{"formula": "Y7AsP5", "sg": "#63", "xc": "r2SCAN", "magnetization M [μB/atom]": 0.00}